RPA+ on HSE06's orbitals gives In hopping between interstitial positions in zinc blende ZnS (1+ charge state) (remark: this method missed its lab check) an E_m (3D) of 0.29 eV. r2SCAN with HSE06 band edges predicts that an Al-for-Zn substitution in ZnIn₂SnP₄ (#121) (in the growth environment that most promotes this defect) has a defect formation energy of the +1 charge state for E_F at the valence band edge of -0.71 eV and a defect formation energy of the 0 charge state for E_F at the valence band edge of 0.74 eV. r2SCAN with HSE06 band edges predicts that a Li-for-Sr substitution in SrSi₇P₁₀ (#1) has a (+/0) thermodynamic transition level above the valence band edge of 0.23 eV, a (+/0) thermodynamic transition level below the conduction band edge of 1.13 eV, a (0/−) thermodynamic transition level above the valence band edge of 0.48 eV and a (0/−) thermodynamic transition level below the conduction band edge of 0.88 eV. DFT (r2SCAN) predicts that the (0001) surface of MnIn₄SnS₈ (#160) (terminated by Mn over In) has an electron work function of 3.86 eV. r2SCAN with HSE06 band edges gives a Mg-for-Al substitution in AgCd₂AlS₄ (#121) (in the growth environment that most promotes this defect) (remark: further charges may be stable) an E_form (E_F at midgap) of 0.58 eV. DFT (r2SCAN) gives the (001) surface of Sc₆InS₃ (#11) (terminated by In over Sc) an electron work function of 3.77 eV. DFT (r2SCAN) gives a random solid solution of RhAl₀.₂₃₃Zn₀.₇₆₇ (#221) a formation energy of -0.64 eV atom⁻¹. r2SCAN+rVV10 gives the (101) surface of Cu₂InGaTe₄ (#121) (terminated by In over Te and, on the other side, terminated by Te over Cu) an average surface formation energy of 0.68 J m-2 and a mean surface stress (f_xx + f_yy)/2 (tension positive) of 1.0 N/m. DFT (r2SCAN) gives the (101) surface of Sr2Pb2EuCu3O8 (P4/mmm) (ending in half a plane of Eu over PbO) a change in distance of the outermost Eu atoms from the slab midplane on relaxation of -0.15 Å. hybrid DFT (HSE06) gives the (110) surface of anti-K2NiF4-type K₄OBr₂ (terminated by half a layer of K over K₂OBr₂, from the bulk band edges) a VBM depth below vacuum of 2.46 eV. DFT (r2SCAN) gives the (110) surface of Ge (terminated by half a layer of Ge over Ge) a direction-averaged surface stress (tensile positive) of 0.5 N/m. DD-RSH-CAM predicts that Li on Zn's site in wurtzite ZnO (P63mc) (remark: further charges may be stable) has a 300 K emission peak width (FWHM) for capture of a CBM electron by the 0 charge state of 0.69 eV.